Calculated properties

Calculations on the band of the Ga-F stretch of F bonded to Ga and W (mixed with the Zn-O stretch of OH bonded to two Zn; one mode per cell) at the reacting site before the step O-H* + O-WF5* → (O)2WF4* + HF (earlier: WF6 binds at O-H and loses F as HF) on a-InGaZnO4 terminated by OH at an areal density of 6.9 nm⁻² (computational cell 1.2 nm² in area) with r²SCAN+rVV10 (remark: one small patch, and a learned potential made the glass; less sure, as it couples to atoms that were held) yield a fraction of the band's vibrational character from the assigned motion of 36 %. Calculations on an O atom (bonded to 1 Ga and 2 Zn; 3.13 Å from the defect) at an O vacancy (charge 0; the missing O was bonded to 2 Ga and 1 Zn; nearest metals Ga at 1.6 Å, Zn at 1.7 Å, Ga at 2.8 Å, Zn at 3.0 Å and Ga at 3.2 Å) in amorphous gallium-zinc oxide (1:1 Ga:Zn) with HSE06 on r²SCAN geometries (remark: such values missed their lab check; a learned potential made the glass) yield a ¹⁷O quadrupolar coupling constant C_Q of 5.88 MHz. With rev-vdW-DF2//r²SCAN+rVV10, we obtain for the etch step F2(g) → F (on the site's neighbour Si) + F (on the site's own Si), with the surface's Si-Si parted (the first reaction of F2 near the Si-Si back bond of (*Si)(*SiH)SiF2; once the site has reacted with 1 HF) on Si(110), with one H on each top Si atom (1.25 nm² cell) (remark: r2SCAN+rVV10 missed its lab check on barriers; another bond may react more easily; the saddle may be that of another motion) a barrier height ΔE‡ above the adsorbed pre-reaction complex of 0.01 eV, an energy of the transition state with respect to the infinitely separated reactants of -0.09 eV, a backward activation energy Ea,b of 7.01 eV and an effective barrier (largest energy rise from an earlier to a later state along the pathway) of 0.01 eV. Calculations on the gas-phase protolysis Si(CH3)(N(CH3)2)(NH2)2 + NH3 → Si(N(CH3)2)(NH2)3 + CH4 with transition-state theory with Eckart tunneling on ωB97M-V//ωB97X-D3(BJ) (remark: this method missed its lab check on rates) yield a log10 of the bimolecular rate constant in cm³/(molecule·s) at 100 °C (high-pressure limit) of -39.9, a log10 of the bimolecular rate constant in cm³/(molecule·s) at 200 °C (high-pressure limit) of -34.5, a log10 of the bimolecular rate constant in cm³/(molecule·s) at 300 °C (high-pressure limit) of -30.9 and a log10 of the bimolecular rate constant in cm³/(molecule·s) at 400 °C (high-pressure limit) of -28.4.